Computed values

Within r2SCAN meta-GGA, MnFe2Pt9 (P4/mmm, no. 123) is found to have a stiffness coefficient c11 of 327 GPa, a stiffness coefficient c12 of 196 GPa, a stiffness coefficient c13 of 198 GPa, a stiffness coefficient c33 of 327 GPa, a stiffness coefficient c44 of 118 GPa and a stiffness coefficient c66 of 120 GPa.
PtGaF6 (P-1, no. 2) was studied in r2SCAN meta-GGA, where its stiffness coefficient c44 equals 50.1 GPa, its stiffness coefficient c55 equals 56.4 GPa, its stiffness coefficient c66 equals 33.0 GPa, its stiffness coefficient c14 equals 24.3 GPa, its stiffness coefficient c15 equals -11.3 GPa and its stiffness coefficient c16 equals 4.3 GPa.
Within r²SCAN+rVV10, C6H12Cl4N2O2Sn (P-1, no. 2) is found to have a stiffness coefficient c11 of 23.2 GPa, a stiffness coefficient c12 of 9.8 GPa, a stiffness coefficient c13 of 8.3 GPa, a stiffness coefficient c22 of 27.1 GPa, a stiffness coefficient c23 of 6.8 GPa and a stiffness coefficient c33 of 17.7 GPa.
Within r²SCAN+rVV10, C30H24CoN4O8 (P-1) is found to have a stiffness coefficient c24 of 3.9 GPa, a stiffness coefficient c25 of -2.1 GPa, a stiffness coefficient c26 of -4.1 GPa, a stiffness coefficient c34 of 11.3 GPa, a stiffness coefficient c35 of -4.7 GPa and a stiffness coefficient c36 of -14.6 GPa.
Ca10Bi4O3 (I4/mmm, no. 139) was studied in r²SCAN+rVV10, where its stiffness coefficient c11 equals 93.3 GPa, its stiffness coefficient c12 equals 36.4 GPa, its stiffness coefficient c13 equals 39.2 GPa, its stiffness coefficient c33 equals 49.6 GPa, its stiffness coefficient c44 equals 33.5 GPa and its stiffness coefficient c66 equals 44.1 GPa.
CuAuSe3S (P2_1/m, no. 11) was studied in r2SCAN meta-GGA, where its stiffness coefficient c11 equals 33.7 GPa, its stiffness coefficient c12 equals 27.8 GPa, its stiffness coefficient c13 equals 29.6 GPa, its stiffness coefficient c22 equals 95.5 GPa, its stiffness coefficient c23 equals 23.9 GPa and its stiffness coefficient c33 equals 141 GPa.
MoNi6Zn (P4/mmm, no. 123) was studied in r2SCAN meta-GGA, where its stiffness coefficient c11 equals 319 GPa, its stiffness coefficient c12 equals 175 GPa, its stiffness coefficient c13 equals 177 GPa, its stiffness coefficient c33 equals 302 GPa, its stiffness coefficient c44 equals 143 GPa and its stiffness coefficient c66 equals 141 GPa.
Within r²SCAN+rVV10, Hg3TeS2 (Cc, no. 9) is found to have a stiffness coefficient c46 of -6.6 GPa.
Within r²SCAN+rVV10, BaPtBi2 (Cmmm, no. 65) is found to have a stiffness coefficient c44 of 55.8 GPa, a stiffness coefficient c55 of 7.7 GPa and a stiffness coefficient c66 of 10.0 GPa.
Mo3MnAl2C2 (P3m1, no. 156) was studied in r2SCAN meta-GGA, where its stiffness coefficient c11 equals 322 GPa, its stiffness coefficient c12 equals 85.9 GPa, its stiffness coefficient c13 equals 126 GPa, its stiffness coefficient c33 equals 303 GPa, its stiffness coefficient c44 equals 134 GPa and its stiffness coefficient c14 equals 0.5 GPa.
Within r²SCAN+rVV10, LaPdSb (F-43m, no. 216) is found to have a stiffness coefficient c11 of 152 GPa, a stiffness coefficient c12 of 53.7 GPa and a stiffness coefficient c44 of 29.7 GPa.
Within r2SCAN meta-GGA, Ba2AuScO6 (Fm-3m, no. 225) is found to have a stiffness coefficient c11 of 274 GPa, a stiffness coefficient c12 of 89.3 GPa and a stiffness coefficient c44 of 87.4 GPa.
Within r²SCAN+U, Ca2FeWO6 (P1, no. 1) is found to have a stiffness coefficient c45 of -13.8 GPa, a stiffness coefficient c46 of -2.3 GPa and a stiffness coefficient c56 of 11.9 GPa.
Within r2SCAN meta-GGA, Hf4PtCu (Cmmm, no. 65) is found to have a stiffness coefficient c11 of 215 GPa, a stiffness coefficient c12 of 125 GPa, a stiffness coefficient c13 of 103 GPa, a stiffness coefficient c22 of 176 GPa, a stiffness coefficient c23 of 124 GPa and a stiffness coefficient c33 of 213 GPa.
Y2RuSnC (P4/mmm, no. 123) was studied in r2SCAN meta-GGA, where its stiffness coefficient c11 equals 191 GPa, its stiffness coefficient c12 equals 39.7 GPa, its stiffness coefficient c13 equals 70.6 GPa, its stiffness coefficient c33 equals 331 GPa, its stiffness coefficient c44 equals 47.4 GPa and its stiffness coefficient c66 equals 22.2 GPa.
Within r2SCAN meta-GGA, ordered Ta0.5Nb0.5W2 (C2/m, no. 12) is found to have a stiffness coefficient c11 of 441 GPa, a stiffness coefficient c12 of 178 GPa, a stiffness coefficient c13 of 187 GPa, a stiffness coefficient c22 of 475 GPa, a stiffness coefficient c23 of 175 GPa and a stiffness coefficient c33 of 464 GPa.